Q: What does PET-OMat-S (machine-learned potential) give for trigonal AuAg₂I₃ [P3̄m1, no. 164]?
A: The atomic volume is 29 Å³ per atom.

Task: estimate the r2SCAN result for monoclinic WHfO₅ [C2, no. 5] (biaxial ε∥ = +3.6%, (100) plane).
Answer: average in-plane normal stress (+ tensile, − compressive) 9.046 GPa

Q: What does SevenNet-l3i5 (machine-learned potential) give for orthorhombic Ag₃W₄ [Fmm2, no. 42] (-3% strain applied along the [001] axis)?
A: The atomic volume is 17 Å³ per atom.

Task: estimate the MACE-MPA-0 (machine-learned potential) result for TiWN2 [R-3m] (at 3 GPa).
Answer: atomic volume 10 Å³ per atom

Task: estimate the PET-MAD-S 1.6 (machine-learned potential) result for orthorhombic ordered In₀.₄Ga₀.₄Al₀.₂As [Imm2, no. 44].
Answer: atomic volume 25 Å³ per atom

Q: What does PBEsol give for Tl2SbBi [P4/mmm] (-2% uniaxial strain along [001])?
A: The atomic volume is 29 Å³ per atom.

Q: What does PBE give for Cd2HfSnO6 [P4/mmm]?
A: The atomic volume is 14 Å³ per atom.

Q: What does LDA give for LaAg2In [Fm-3m] (+3% biaxial strain in the (110) plane, other dimensions held)?
A: The electronic density of states near the Fermi level (within about 0.2 eV) is 0.463 states/eV per atom and the average Fermi velocity is 5.732 10⁵ m/s.

Q: What does r2SCAN+rVV10 give for trigonal PtSn₄Se₁₀ [P3̄m1, no. 164] (+3% strain applied along the [112̄0] axis)?
A: The mean transverse normal strain is -1.108 %.

Q: What does PBEsol give for a sheet of TiS3?
A: The ionization potential (IP) is 5.4 eV.

Task: estimate the PBEsol result for HfSe [P-6m2].
Answer: atomic volume 19 Å³ per atom

Task: estimate the PET-OMAD-S (machine-learned potential) result for rhombohedral Al₂InScO₆ [R3, no. 146].
Answer: atomic volume 10 Å³ per atom

Q: What does PBEsol give for rhombohedral ordered SnSi₁.₅Ge₁.₅C [R3m, no. 160] (biaxial ε∥ = +1.2%, (0001) plane)?
A: The lattice parameter along the a axis is 3.785 Å, the length of lattice vector c is 46.83 Å, the mass density is 4.831 g/cm3, the mean nearest-neighbour (NN) spacing is 2.209 Å, the smallest first-neighbour distance of tin is 2.173 Å and the largest Sn–ligand distance in the first coordination shell is 2.292 Å.

Q: What does PBE give for hexagonal CoTiSi [P6̄2m, no. 189] (biaxial ε∥ = -0.5%, (0001) plane)?
A: The electronic density of states near the Fermi level (within about 0.2 eV) is 0.719 states/eV per atom, the E(ε) − E(0) is 0.500 meV per atom and the average in-plane normal stress (+ tensile, − compressive) is -1.500 GPa.

Task: estimate the PET-MAD-S 1.6 (machine-learned potential) result for Ti3WIrCu5 [Amm2] (at 6 GPa).
Answer: atomic volume 13 Å³ per atom

Task: estimate the PBEsol+D3(BJ) result for trigonal Bi₂Mg₂Sr [P3̄m1, no. 164].
Answer: hole effective mass mh* harmonically averaged over directions 0.086 m_e

Q: What does Tersoff (force field) give for trigonal Si₇C [P3m1, no. 156] (+1.6% strain applied along the [112̄0] axis)?
A: The atomic volume is 18 Å³ per atom.

Task: estimate the WC result for beta-brass (ZnCu).
Answer: electronic density of states near the Fermi level (within about 0.2 eV) 0.244 states/eV per atom and average Fermi velocity 13.52 10⁵ m/s

Q: What does PBEsol give for rhombohedral HfGe₄SiN₈ [R3m, no. 160] (biaxial ε∥ = +1.6%, (101̄0) plane)?
A: The computed VBM–CBM gap is 1.6 eV.

Q: What does revPBE give for tetragonal TiBaO₃ (biaxial ε∥ = +1.5%, (100) plane) (remark: doubtful)?
A: The hole effective mass mh* harmonically averaged over directions is 1.207 m_e.

Q: What does PBEsol give for LaScO3 [P3m1] (at 1.5 GPa)?
A: The hole effective mass mh* harmonically averaged over directions is 2.044 m_e.

Q: What does Stillinger-Weber (force field) give for trigonal ordered Cd₀.₅Zn₀.₅S [P3m1, no. 156] (biaxial ε∥ = +1.5%, (112̄0) plane)?
A: The E(ε) − E(0) is 4.368 meV per atom and the average in-plane normal stress (+ tensile, − compressive) is 2.033 GPa.

Task: estimate the PBE result for tetragonal Bi₂PbTe₄ [I4̄m2, no. 119] (at a pressure of 6 GPa).
Answer: volume change -12.43 %

Task: estimate the PET-OMAD-S (machine-learned potential) result for tetragonal SnSb₂Te₄ [I4̄m2, no. 119] (-3% strain along the [001] axis, no transverse cell relaxation).
Answer: E(ε) − E(0) 10.01 meV per atom and applied uniaxial stress (σ > 0 for tension) -3.480 GPa